Compound, Space group, Theory, Theoretical band gap [eV]
TiAsTe, Immm, r2SCAN+rVV10, 0.0